{"formula": "bare Rh(111) slab", "case": "intact adsorbed MoOCl4, surface coverage 1.01 nm⁻²", "xc": "r2SCAN on r2SCAN+rVV10 geometries", "remark": "at best metastable, as a reacted form is lower", "work function of the adsorbate-covered surface [eV]": 5.47}
{"formula": "polar orthorhombic ZrO₂ with Ce substituting for 6.25% of the cations", "case": "(001) film, +2% biaxial strain, Zr₃₀Ce₂O₆₄ SQS cell, homogeneous polarization switching via Pbcm with O crossing the cation planes", "xc": "PBEsol", "remark": "the same calculation in r2SCAN+rVV10 missed its lab check; real films switch at far lower fields", "intrinsic coercive field from the maximum slope of the switching path, forward [MV/cm]": 13.7, "intrinsic switching field from the maximum slope of the energy path, backward [MV/cm]": 13.6}
{"formula": "clean (110) surface of GaAs following HCl adsorption to a coverage of 6.7 molecules/nm²", "case": "1.35 nm^2 surface supercell", "xc": "r2SCAN+rVV10", "remark": "a rebuilt layer, which a real surface needn't reach; from a provisional projection", "average ICOHP of the H-As bonds for added H coordinated to 1 As [eV]": -6.21, "ICOBI bond index of the H–As bonds, averaged over added H with As coordination number 1": 0.94}
{"formula": "Ru in place of Sc at the Σ = 3 (112) symmetric tilt grain boundary (tilt axis [1-10]) in L1_2 Al₃Sc", "case": "1 solute atom per 1.64 nm²", "xc": "PBEsol", "remark": "not checked against measurements", "energy change on moving the solute from a substitutional site in bulk Al₃Sc to the most stable segregation site [eV]": -1.40}
{"formula": "the aqueous equilibrium [Au(C6H5N3)(H2O)]⁺ ⇌ [Au(C6H4N3)(H2O)] + H⁺", "case": "ligand, in any protonation state: benzotriazole", "xc": "r2SCAN-D4/SMD//B3LYP-D4 with 12 explicit outer waters", "remark": "the same calculation in ωB97M-V/SMD missed its lab check; the method's mean absolute error on like measurements is 2.6 log units", "acidity constant pK_a at 25 °C": 1.8}
{"formula": "bare RuAl(110)", "case": "ordered monolayer of the phosphonic acid C11H25O3P (R-PO(OH)2 → RPO3H* + ½ H2, R = undecyl), 3.19 molecules per nm², 2 per cell", "xc": "rev-vdW-DF2", "remark": "this kind of calculation missed its lab check; r2SCAN+rVV10's magnetism here may be an artefact; such tilts were far too large", "average chain tilt angle with respect to the surface normal [deg]": 57}
{"formula": "interstitial O in non-crystalline In-Zn oxide of metal ratio In:Zn = 1:2", "case": "at a site where it rests at charge 0 as a peroxide ion, with O bonded to Zn at 1.97 Å, Zn at 2.08 Å, and O bonded to In at 2.13 Å, In at 2.23 Å, Zn at 2.42 Å", "xc": "HSE06", "remark": "a learned potential made the glass; not checked against measurements, and a related check on crystals missed; one site in one model; includes a lasting rearrangement of the glass", "trap level Et − Ev (2−/0) [eV]": 1.49}
{"formula": "gas-phase protolysis NbH3Cp2 + CH3OH → NbH3(CH3O)Cp + CpH", "xc": "r2SCAN-D4//ωB97X-D3(BJ)", "remark": "the same calculation in ωB97M-V missed its lab check on transition metals' reaction enthalpies", "enthalpy change from reactants to products at 298 K [kJ/mol]": 84.8}
{"formula": "rearranged form of bare C54-TiSi₂(001), after adsorbing 0.6 O per nm²", "case": "reaction O(g) → O(surface), 1.57 nm^2 surface supercell", "xc": "rev-vdW-DF2//r2SCAN+rVV10", "remark": "not checked against measurements; a rebuilt layer, which a real surface needn't reach", "mean reaction energy between zero coverage and this coverage [eV]": -7.47}
{"formula": "rhombohedral lithium niobate", "sg": "R3c, rhombohedral", "case": "point defect Ag_{Li}", "xc": "r²SCAN", "nearest-neighbour Ag–O distance, charge state 0 [angstrom]": 2.18, "off-centre displacement of the Ag atom at charge 0 [angstrom]": 0.46}
{"formula": "chlorine-modified reconstructed m-HfO₂(001), with O replaced by 2 Cl (0.9 per 100 Å²)", "case": "recoil ejection of Cl from the surface, outward normal impulse on an outermost chlorine atom bound to 1 surface hafnium atom, 1.06 nm² simulation cell at 0 K", "xc": "HSE06 on r2SCAN geometries", "remark": "not checked against measurements", "single-point removal energy of neutral Cl with no geometry optimization [eV]": 5.53}
{"formula": "wurtzite zinc oxide", "sg": "P6₃mc, hexagonal", "case": "Liᵢ–Na_{Zn} center, charge 0, Cs symmetry, local vibrational mode: the 2nd highest of 2", "xc": "HSE06 at r2SCAN's lattice", "remark": "its lab check passed, but had no case like this; the structure may be metastable in r2SCAN; may lie within the host's longitudinal optical band", "ω_harm [cm⁻¹]": 611}
{"formula": "α-cristobalite SiO2(101) with 4.9 single silanols per nm²", "case": "O atom (in C5CrO5; bonded to C) of the adsorbed product of the step Cr(CO)6 → Cr(CO)5* + CO, coverage 0.61 per nm²", "xc": "HSE06 ΔSCF on r2SCAN+rVV10 geometries", "remark": "not checked against measurements; the product may have lower forms", "chemical shift ΔEb of the oxygen 1s binding energy relative to oxygen bonded to carbon in Cr(CO)₆ vapour [eV]": -1.67}
{"formula": "HfHCl₂* → HfHCl* + Cl* on Hf/N-terminated HfN(100)", "xc": "optB88-vdW//rev-vdW-DF2", "remark": "the same calculation in rev-vdW-DF2 missed its lab check", "activation barrier relative to the adsorbed reactant [eV]": 0.67}
{"formula": "amorphous InZnO_x (In/Zn = 2/1)", "case": "O atom (bonded to 2 In and 2 Zn; 3.91 Å from the defect) at an O vacancy holding two H (charge +2; as one H on metal and a hydroxyl; the missing O was bonded to 4 In; nearest metals In at 2.1 Å, In at 2.3 Å, In at 2.3 Å, In at 2.7 Å and Zn at 3.7 Å)", "xc": "r²SCAN", "remark": "not checked against measurements; a learned potential made the glass; without the cell's charged background, about 0.2 eV higher per unit of positive charge; with the core hole its sign may differ", "O 1s BE shift (initial state only) vs. mean O BE of the defect-free film [eV]": 0.52, "O 1s binding energy shift without final-state effects, relative to the same atom in the absence of the defect [eV]": -0.04}
{"formula": "InAlP2 (P-4m2) with Te on 3.12% of the P sites (6.8×10²⁰ cm⁻³)", "case": "ordered alloy, periodic array of neutral dopants, at the undoped r2SCAN lattice, no spin-orbit coupling", "xc": "HSE06 on r2SCAN geometries", "remark": "this method missed its lab check; the sampled k-points may miss some valleys", "Fermi level position above the VBM [eV]": 2.512, "electron effective mass from the plasma frequency [m_0]": 0.412, "bare plasma frequency ωp [eV]": 1.51}
{"formula": "O-covered Ir(111) (0.25 ML, fcc sites, 2×2)", "case": "surface Ir atom (bonded to H and 9 Ir; 1.2 Å below the adsorbate-free surface's top heavy atom) beside reacted AlH3(NMe3) (split into C3H11AlN (on Ir and O) and H (on Ir)), surface coverage 0.98 nm⁻²", "xc": "r2SCAN on r2SCAN+rVV10 geometries", "remark": "other products may be lower", "net Bader charge of the iridium atom in the ground state [e]": -0.01, "Bader charge on core-ionised Ir, counting the hole's positive charge [e]": -0.20}
{"formula": "tetragonal barium titanate", "case": "point defect Ca_{Ti}, chemical potentials referenced to the elemental phases", "xc": "r2SCAN with HSE06 band edges", "remark": "the perfect host is probably unstable at 0 K; not checked against measurements", "defect formation energy with EF halfway between the VBM and CBM [eV]": 3.63, "stable charge state q at midgap EF [e]": -2}
{"formula": "alpha-alumina", "sg": "R-3c, rhombohedral", "case": "point defect Te_{O}, total magnetic moment 1 μB for q = +1 and 0 μB for q = 0", "xc": "r²SCAN", "remark": "such energies were too low in their lab check", "vertical transition energy for radiative electron capture, initial charge state +1 [eV]": 2.81, "vertical photoionisation energy for electron release from charge state 0 [eV]": 5.39, "classical (Franck-Condon) emission energy for radiative hole capture at charge 0 [eV]": 1.76, "vertical excitation energy from the VBM to the defect level, initial charge state +1 [eV]": 4.34}
{"formula": "HfCl₄ + CH₃SH → Hf(CH₃S)Cl₃ + HCl TS (protolysis, gas phase)", "case": "S = 0 pathway", "xc": "ωB97X-D3(BJ)", "d(H–Cl) of the forming bond [angstrom]": 1.41, "forming-bond H-Cl Mayer BO": 0.66}
{"formula": "bare bixbyite In2O3(111)", "case": "etch step *OH + *OH → *O + H2O(g) (H2O forming from OH and a neighbouring OH; once the site has reacted with 2 HCl), 1.78 nm² cell", "xc": "r2SCAN+rVV10", "remark": "not checked against measurements; the initial surface may have a lower form; the product is barely a minimum", "backward barrier from the surface-bound products [eV]": 0.01}
{"formula": "diamond cubic silicon", "case": "Clᵢ–Se_{Si} center, lowest-energy structure taken separately for each charge", "xc": "HSE06", "shift of the defect formation energy on -1.5% hydrostatic volume change, q = +1, Fermi level pinned at the valence band maximum [meV]": 213, "shift of the defect formation energy on +1.5% hydrostatic volume change, q = +1, Fermi level pinned at the valence band maximum [meV]": -210, "strain-induced change in formation energy of the defect in charge state +1 with the Fermi level at the valence band maximum, most favourable orientation, (001) biaxial strain of +2% [meV]": -241, "strain-induced shift in formation energy for the lowest-energy defect orientation, uniaxial stress along [110], -1% strain, q = +1, EF = E_VBM [meV]": 50, "strain-induced shift in formation energy for the lowest-energy defect orientation, uniaxial stress along [110], +1% strain, q = +1, EF = E_VBM [meV]": -167}
{"formula": "the reaction Pt(CH3)3(Cp)* → Pt(CH3)3* + (Cp)* on Si-terminated PtSi(011) (axes b < a < c) precovered with 3.8 N(CH3)2 per nm²", "case": "1.58 nm² cell", "xc": "rev-vdW-DF2", "remark": "this method missed its lab check on clean surfaces' barriers; DFT didn't follow the whole path", "activation barrier relative to the adsorbed reactant [eV]": 1.22, "Ea,app (from the gas-phase reactant) [eV]": 0.71}
{"formula": "H₂ on MnP-type RhSi(011) (axes b < a < c), Si termination, precovered with 18.9 F per nm²", "case": "cell cross-section 1.58 nm^2", "xc": "rev-vdW-DF2", "remark": "the surface itself rearranges; the layer rearranges into a lower form than its reference; an adsorbed state may be short-lived; the layer has a lower arrangement that the search missed; may include a further rebuilding of the surface", "q_ads (Bader) [e]": 0.01, "work function change upon adsorption, ΔΦ [eV]": -0.01, "upper end of the adsorbate's harmonic vibrational spectrum [cm⁻¹]": 4286}
{"formula": "LaF3(0001)", "case": "ligand transfer F* + AlCl3 → Cl* + AlFCl2, which hands Cl to a top La atom (originally bonded to 9 F), 1.33 nm² cell", "xc": "transition-state theory on ωB97M-V//r2SCAN+rVV10", "remark": "r2SCAN+rVV10 missed its lab check on barriers; a higher saddle may lie on the way; a lower path may exist; the products lie above the transition state", "log10 of the surface reaction rate constant in s⁻¹ at 150 °C, from the adsorbed state": 1.9, "log10 of the surface reaction rate constant in s⁻¹ at 250 °C, from the adsorbed state": 3.8, "log10 of the surface reaction rate constant in s⁻¹ at 350 °C, from the adsorbed state": 5.2}
{"formula": "amorphous InZnO_x (In/Zn = 1/5)", "case": "Zn atom (bonded to 4 O; 2.97 Å from the defect) at interstitial H (charge +1; as a hydroxyl; nearest metals Zn at 2.4 Å, Zn at 2.5 Å, Zn at 2.5 Å, Zn at 2.6 Å and Zn at 2.6 Å)", "xc": "HSE06 on r2SCAN geometries", "remark": "such values missed their lab check; a learned potential made the glass; includes a lasting rearrangement of the glass", "nuclear quadrupole coupling constant C_Q of ⁶⁷Zn [MHz]": -13.9}
{"formula": "an extra Ir atom in amorphous silicon oxycarbide with 9% C and no H", "case": "charge 0, mean over cells", "xc": "PBEsol on r2SCAN geometries", "remark": "not checked against measurements; the glass is a bond-switching model", "barrier for 10 Å migration out of its deepest site [eV]": 2.47}
{"formula": "0.25 ML O(hcp)/Ru(0001)-(2×2)", "case": "surface Ru atom (bonded to H and 9 Ru, and to Si of the adsorbate; 1.1 Å below the adsorbate-free surface's top heavy atom) beside reacted SiH2(NHtBu)2 (split into C8H20N2Si (on O and Ru) and 2 × H (on Ru)), surface coverage 0.57 nm⁻²", "xc": "r2SCAN ΔSCF on r2SCAN+rVV10 geometries", "remark": "its lab check passed, but had no case like this; other products may be lower", "Ru 3d5/2 BE (vs. EF, one-point calibration to experiment) [eV]": 279.67, "Ru 3d5/2 chemical shift referenced to the substrate's own Ru 3d5/2 line [eV]": -0.32, "initial-state contribution to the substrate-referenced ruthenium 3d5/2 binding-energy shift [eV]": -0.45, "Ru 3d5/2 XPS shift due to final-state effects, measured from the substrate's own peak [eV]": 0.13}
{"formula": "GeS₂ with an amorphous structure", "case": "one Ne atom, guest stationary in the most stable position of one cell, its centre 3.22 Å from the nearest atom of the empty glass, nearest guest–host pair Ne–S at 3.23 Å", "xc": "r2SCAN+rVV10", "remark": "a learned potential made the glass; a lower site may be missing", "q_Bader(Ne) [e]": -0.02, "displacement of the most displaced atom of the amorphous host [angstrom]": 0.02, "energy cost of deforming the glass [eV]": 0.00}
{"formula": "an SnS-type monolayer of SnTe", "case": "at +2% strain along the zigzag axis with the other axis held, uniform polarization reversal at fixed lattice, s is the path length over all atoms", "xc": "r2SCAN+rVV10", "remark": "not checked against measurements", "energy at a distance of 0.06 Å along the path minus the initial energy [meV per 4-atom cell]": 1.4, "energy at a distance of 0.13 Å along the path minus the initial energy [meV per 4-atom cell]": 3.8, "energy at a distance of 0.2 Å along the path minus the initial energy [meV per 4-atom cell]": 5.1, "energy at a distance of 0.28 Å along the path minus the initial energy [meV per 4-atom cell]": 3.9, "energy at a distance of 0.36 Å along the path minus the initial energy [meV per 4-atom cell]": 2.3}
{"formula": "H-capped 4H-SiC(0001) with 1.0 H per nm² swapped for Br (one H on every top Si before exchange)", "case": "removal of one surface atom as SiBr(g), 0.98 nm^2 surface supercell", "xc": "RPBE//r2SCAN+rVV10", "remark": "not checked against measurements; an upper bound; on the hexagonally stacked one of this polytype's two terraces", "E_rem, lowest value among the sites found, any ligands sourced from the surface [eV]": 8.07}
{"formula": "Ta₃N₅ with an amorphous structure", "case": "reaction Ta-N + H2 → Ta-H + H-N of one molecule with one Ta-N bond, one site selected for a low-lying transition state and product, d(Ta–N) = 2.2 Å, ∠Ta–N–Ta = 94° and 172° involving this bond, attacked Ta with 6 N neighbors, leaving N with 3 Ta", "xc": "r2SCAN+rVV10", "remark": "this method missed its lab check on reaction energies; a learned potential made the glass; other bonds change too; the search is unsure in glasses with a metal; the attacked bond doesn't fully break", "energy of the product minus that of the free molecule plus the empty glass [eV]": -0.37}